Formula & System & Functional & Remark & Result \\
\hline
amorphous In-Ga-O with In:Ga = 1:5 & O atom (bonded to 2 In and 2 Ga; 3.91 Å from the defect) at an O vacancy (charge +2; the missing O was bonded to 1 In and 2 Ga; nearest metals Ga at 2.1 Å, Ga at 2.3 Å, In at 2.4 Å, Ga at 3.1 Å and Ga at 3.2 Å) & LAK on r2SCAN geometries & such values missed their lab check; a learned potential made the glass; includes a lasting rearrangement of the glass & nuclear quadrupole coupling constant C_Q of ¹⁷O 2.38 MHz \\
amorphous InGaZnO₄ surface carrying 6.9 × 10¹⁴ OH/cm² & band of the O-H stretch of hydrogen-bonded OH bonded to two Zn (the higher in wavenumber of 2 such; one mode per cell) at the reacting site after the step O-MoO2Cl* + H2O → O-MoO2(OH)* + HCl (earlier: MoO2Cl2 binds at O-H and loses Cl as HCl), A_cell = 1.2 nm² & r2SCAN+rVV10 & such values missed their lab check in r2SCAN+rVV10; one small patch, and a learned potential made the glass; the product may have lower forms; rough for a hydrogen-bonded group & Morse-corrected vibrational frequency 3534 cm⁻¹ \\
monoclinic ZrO₂ & Os(Zr), charge -1, spin 1/2, about C1 symmetry, nucleus: Os with 6 O at 2.01 to 2.21 Å, part of the defect and with the most spin & DFT-HSE06 & transition-metal guests' couplings missed their lab check; much of the isotropic part may be the PAW potential's error; the PAW potential made test molecules' isotropic parts too large; the orbital term is left out, and may be large; the isotropic part lacks core polarization; in a test radical the isotropic part was over 25% off the all-electron value & ¹⁸⁹Os isotropic hyperfine coupling constant -242 MHz \\
amorphous mixed oxide of indium, gallium and zinc in the atomic proportions 3:2:1 & O atom (bonded to 1 In, 2 Ga and 1 Zn; 3.92 Å from the defect) at interstitial H (charge -1; as a hydroxyl; nearest metals In at 2.6 Å, Zn at 2.6 Å, In at 2.7 Å, Ga at 2.8 Å and Ga at 3.0 Å) & DFT-r2SCAN & such values missed their lab check; a learned potential made the glass; it may ionize in a larger cell; metals trap two of the electrons, and in HSE06 such forms are almost never as stable as charge +1 & nuclear quadrupole coupling constant C_Q of ¹⁷O -2.55 MHz; asymmetry parameter η of the electric field gradient tensor 0.50 \\
chlorine-terminated m-HfO₂(1̄11) with a Cl surface density of 9.2 nm⁻² & reaction Hf* + 4 Cl* + 4 CH3COOH(g) → Hf vacancy + Hf(CH3COO)4(g) + 4 HCl(g) at a top Hf atom (originally bonded to 4 O and 3 Cl), A = 1.31 nm² per surface cell & HSE06-D3(BJ)//r2SCAN+rVV10 & r2SCAN+rVV10 missed its lab check on which materials etch; includes the strain of a crowded layer; may include a rearrangement of the surface & overall reaction energy, normalised to the number of atoms removed 1.74 eV \\
the aqueous cleavage of the Si-H bond of SiH(SiH3)F-H (a cluster model of silicon) by OH⁻ & 3 further explicit waters, etchant at 1 mol/L, an alternative to the lowest path found, associative path & r2SCAN-D4/SMD//B3LYP-D4 & this method missed its lab check; rough, as a constrained structure stands in for a saddle & Δ‡G at 25 °C (greatest increase from the reactants or any preceding local minimum) 31.2 kJ/mol \\
(101)-oriented alpha-cristobalite SiO₂ with a silanol number of 4.9 OH/nm2 (all single silanols) & reaction La-O-H* + InMe3 → La-O-InMe2* + CH4 (next cycle's ligand exchange; following O-H* + LaCp3 → O-La(C5H5)2* + CpH and then O-La(C5H5)2* + H2O → O-La(C5H5)(OH)* + CpH and then O-La(C5H5)(OH)* + H2O → O-La(OH)2* + CpH; the grafted La is bonded to two O and two OH of the surface), lateral cell size 1.63 nm² & HSE06-D3(BJ)//r2SCAN+rVV10 with a ωB97M-V cluster correction & not checked against measurements; the reference surface relaxed to a lower form; the starting fragment isn't quite the equation's & reactant adsorption energy (negative if bound) -1.28 eV; energy of reaction ΔE_r (reactants and products both separated) -1.82 eV; reaction energy from isolated reactants to adsorbed products (before desorption) -1.94 eV; ΔE for desorption of the volatile product 0.12 eV \\
amorphous In-Ga-O with In:Ga = 2:1 & O atom (bonded to 3 In and 1 Ga; 3.14 Å from the defect) at an O vacancy holding one H (charge +1; as H on metal; the missing O was bonded to 2 In and 2 Ga; nearest metals In at 1.9 Å, Ga at 2.0 Å, In at 2.1 Å, Ga at 2.9 Å and Ga at 3.6 Å) & DFT-r2SCAN & such values missed their lab check; a learned potential made the glass; includes a lasting rearrangement of the glass & nuclear quadrupole coupling constant C_Q of ¹⁷O 3.28 MHz; asymmetry parameter η of the electric field gradient tensor 0.75 \\